Simulation summary

## tetragonal Rb3HgCl5 in I4/mcm, #140
r²SCAN+rVV10 results
mean Bader charge (Rb): 0.87 e
mean Bader charge (Hg): 0.85 e
mean Bader charge (Cl): -0.69 e

## monoclinic K3Zr(SO4)F5·H2O in P21/c, #14
DFT-r2SCAN results
quadrupole coupling size (S): 4.69 MHz
highest NQR line (S): 2.61 MHz

## Fe3Co2Ir3 in Pmmm
DFT-r2SCAN results
remark: metallic, and in good metals electrons carry most of the heat
bulk over shear modulus: 3.11
longitudinal sound speed: 4.94 km/s
transverse sound speed: 2.35 km/s
mean sound speed: 2.64 km/s
Debye temperature: 334 K
minimum lattice thermal conductivity: 0.97 W/(m K)

## beta-niobium subnitride in P-31m, #162
DFT-r2SCAN results
shear modulus: 135 GPa
Young's modulus: 348 GPa
Poisson ratio: 0.29
density: 8.21 g/cm³
hydrostatic bulk modulus: 271 GPa
universal anisotropy index: 0.22
expt.: Nb2N (hexagonal close-packed, P63/mmc): density = 8.08 g/cm³ (pycnometry)

## monoclinic BaSrMgSi2O7 in P21, #4
r²SCAN shifted to the HSE06 gap results
refractive index at long wavelengths: 1.65
electronic permittivity: 2.71
refractive index at 589 nm: 1.66
birefringence at long wavelengths: 0.015
birefringence at 589 nm: 0.015
Abbe number: 65

## rhombohedral Tl3WF7 in R3m, #160
DFT-HSE06 results
computed band gap: 1.30 eV

## tetragonal RbAuPo2 in P4/mbm, #127
r²SCAN+rVV10 results
formation energy: -0.45 eV/atom

## monoclinic La3Ag2In2 in C2/m, #12
DFT-r2SCAN results
elastic constant (C46): 1.8 GPa